Calculated properties

r2SCAN gives a (100)-oriented surface of silver gallium disulfide (space group Pmn2₁) (7.8 Å thick layer) an ionization energy of 5.98 eV.
BEEF-vdW predicts that a neutral vacancy on the zinc sublattice (site 1 of 2) in O₂SnZn (space group P-1) (relative to the pure elements, supercell of 32 atoms) (remark: doubtful: it includes the strain energy of another functional's geometry) has a formation enthalpy of 2.08 eV.